Calculated properties

* the reaction BHOH* → BH* + OH* on Mo(321): rev-vdW-DF2 (remark: this method missed its lab check) Ea from the adsorbed reactant 0.42 eV
* an isolated pair of neutral Cu and Y atoms, lowest electronic state found, head-on collision, by centre-of-mass energy: scalar-relativistic Hartree-Fock (remark: not checked against measurements) closest-approach distance at 3 eV 1.966 angstrom, closest-approach distance at 10 eV 1.584 angstrom, closest-approach distance at 30 eV 1.305 angstrom, closest-approach distance at 100 eV 1.031 angstrom, closest-approach distance at 300 eV 0.807 angstrom, closest-approach distance at 1000 eV 0.603 angstrom
* amorphous In-Ga-Zn-O (In:Ga:Zn = 4:2:3), In atom (bonded to 6 O; 3.72 Å from the defect) at interstitial H (charge -1; as a hydroxyl; nearest metals Ga at 2.4 Å, Zn at 2.5 Å, Ga at 2.8 Å, Ga at 2.9 Å and In at 3.0 Å): DFT (r2SCAN) (remark: not checked against measurements; a learned potential made the glass; it may ionize in a larger cell; metals trap two of the electrons, and in HSE06 such forms are almost never as stable as charge +1; includes a lasting rearrangement of the glass; without the cell's charged background, about 0.2 eV higher per unit of positive charge; with the core hole its sign may differ) initial-state ΔBE(In 1s) vs. the In mean in the defect-free film -0.06 eV, initial-state contribution to the In 1s binding energy shift, referenced to the same atom with no defect present -0.03 eV
* monoclinic hafnium(IV) oxide, O vacancy, four-coordinate oxygen site, q = +2, without phonon-carrier scattering, defect density 1 × 10²⁰ cm⁻³: r²SCAN + T-matrix and Boltzmann transport (remark: this method missed its lab check on dopants that give free carriers; the defect's scattering is probably a little low; the host's anharmonic force constants fit less well than usual; a lower structure may have been missed; this charge state may not be the stable one) mean phonon-defect scattering rate τ⁻¹ at a frequency of 1.5 THz 4.2 ns⁻¹, mean phonon-defect scattering rate τ⁻¹ at a frequency of 2 THz 19 ns⁻¹, mean phonon-defect scattering rate τ⁻¹ at a frequency of 3 THz 86 ns⁻¹, mean phonon-defect scattering rate τ⁻¹ at a frequency of 4 THz 81 ns⁻¹, mean phonon-defect scattering rate τ⁻¹ at a frequency of 6 THz 81 ns⁻¹, mean phonon-defect scattering rate τ⁻¹ at a frequency of 8 THz 140 ns⁻¹
* a regular Si-Si bond with added O near the interface of SiO2 on Si(001) (model 3), 1.6 Å into the Si from interface 1: DFT (r2SCAN) (remark: one site in one model; a metastable level in HSE06; the defect moves or rebonds away from this site; the same calculation in HSE06 missed its lab check) +2/+1 trap level above the silicon valence band edge 0.10 eV
* gas-phase reaction e + BF2(OH) → OH⁺ + BF2 + 2e: CCSD(T)//ωB97X-D3(BJ) (remark: not checked against measurements) minimum energy thermochemically required for the reaction at 0 K 19.37 eV
* dissociative attachment process e + SbOF → F + SbO⁻ in the gas phase: CCSD(T)//ωB97X-D3(BJ) (remark: not checked against measurements) minimum energy thermochemically required for the reaction at 0 K 3.24 eV
* gas-phase reaction HF → F + H: r²SCAN-D4//PBE0-D3(BJ) (remark: not checked against measurements) reaction enthalpy at 298 K 555.9 kJ mol⁻¹
* the reaction Al(N(CH3)2)3Br* → Al(N(CH3)2)2Br* + N(CH3)2* on Al-terminated Al3Ta(110): rev-vdW-DF2 (remark: the barrier may be too low, as DFT didn't follow the whole path) Al–N distance in the transition state, breaking bond 2.96 angstrom, ν‡ (magnitude of the imaginary frequency, fixed slab) 26 cm^-1, Bader charge on the adsorbate in the transition state (net) -1.66 e, ZPE correction to the forward barrier -0.06 eV
* gaseous AlBr3(NHMe2), name: tribromo(dimethylamine)aluminium: r²SCAN-D4//ωB97X-D3(BJ) (remark: not checked against measurements) vertical ionisation energy (VIE) 9.26 eV, adiabatic ionisation potential (AIP) 9.12 eV, electron affinity (adiabatic) 0.21 eV, vertical detachment energy of the anion 1.88 eV
* a rearranged form of hydroxylated hexagonal La2O3(0001), with OH, after adsorbing 6.7 HF per nm², 1.20 nm² cell: r²SCAN+rVV10 (remark: a rebuilt layer, which a real surface needn't reach) avg. Bader partial charge, added F on 2 La -0.81 e, mean bonded F-La interatomic distance, added F attached to 2 La 2.432 angstrom
* BaH + H⁺ + 2e⁻ channel in the electron ionization of gas-phase BaH2: r²SCAN-D4//ωB97X-D3(BJ) (remark: not checked against measurements) minimum energy thermochemically required for the reaction at 0 K 16.02 eV
* a-SiC:H with 42 at.% H (modeled as Si40C44H60), one Ar atom, most stable site in a single supercell, center 2.46 Å from the nearest unperturbed host atom, shortest guest–host distance d(Ar–H) = 2.56 Å, static: r²SCAN+rVV10 (remark: the glass is a bond-switching model) net atomic charge on Ar (Bader) -0.02 e, Δr_max of the host atoms 0.11 angstrom, strain energy of the glass network 0.02 eV
* first transition state in the aqueous cleavage of the Si-N bond of Si(NH2)-NH at a corner of the cage Si4(NH)6, whose other corners bear H (a cluster model of silicon nitride) by water, 3 further explicit waters, in pure water, associative path; at this point: Si-O forms and H transfer: ωB97M-V/SMD//B3LYP-D4 Si–N(leaving group) Wiberg bond index 0.53, IAO-derived charge of the silicon center 1.71 e, q_IAO(leaving N) -0.95 e, Wiberg bond order (WBO) of the forming silicon–oxygen bond 0.15
* the gas-phase dissociation SiOCl(OH) → SiCl(OH) + O: PBE0-D3(BJ)//ωB97X-D3(BJ) (remark: not checked against measurements) bond dissociation energy at 0 K 5.41 eV
* aqueous-phase [Mo(OH)3(H2O)3]+, triplet state, octahedral geometry: B3LYP-D4/C-PCM with 12 explicit outer waters mean Mo–O(hydroxido) bond length 1.950 angstrom, mean molybdenum–oxygen distance for inner-sphere water ligands 2.183 angstrom, mean number of H-bonds donated by the solute to the outer waters 8, ⟨nHB⟩ accepted from outer-shell waters 4.5